First-principles data

compound; symmetry; theory; remark; result
LiPbSb; F-43m; PET-MAD-S 1.6 (machine-learned potential); -; heat of formation -0.22 eV/atom
Lu1 O8 Sc1 Ta2; C2; DFT (LDA); doubtful: it includes the strain energy of another functional's geometry; heat of formation -3.58 eV/atom
Al4 Nb1 Ti3; C2/m; DFT-r2SCAN; -; average DOS within approximately ±0.2 eV of the Fermi level 0.655 states/eV per atom
Cd2 Mg2 S3 Te1; R3m; PET-OMat-S (machine-learned potential); -; atomic volume 27.2 Å³ per atom
MoS3; Pbcn; DFT-r2SCAN; doubtful; frequency of the lowest Γ-point optical mode (negative values denote imaginary frequencies) 22.90 1/cm
SrCa2Cd; P4mm; DFT-HSE06; doubtful; average electron speed at the Fermi level 4.475 10⁵ m/s
As1 In6 N1 P4; R3; r2SCAN0; -; calculated band gap 1.36 eV
Hg1 Mg1 S4 Zn2; P-4m2; DFT-PBEsol; -; atomic volume 21.5 Å³ per atom
Ba2AgCuAl6; R-3m; DFT (LDA); -; calculated band gap 0.00 eV
Co2 Ge1 Ti1; Fm-3m; DFT-PBEsol; -; frequency of the lowest Γ-point optical mode (negative values denote imaginary frequencies) 215.1 1/cm
Ca1 Cl2 Hg1; R-3m; DFT (LDA); doubtful: it relaxed to a cell whose proportions differ from the given one's by over 8%; "C13 11.74 GPa; C33 22.68 GPa; C44 5.31 GPa; Poisson's ratio (Voigt–Reuss–Hill average) 0.311; polycrystalline longitudinal elastic wave velocity v_l 2.458 km/s; shear sound speed (polycrystalline) 1.288 km/s"
Mg1 S1 Se1 Sn1; C2/m; DFT-PBEsol; -; max. Γ phonon freq. (computed cell) 324.3 1/cm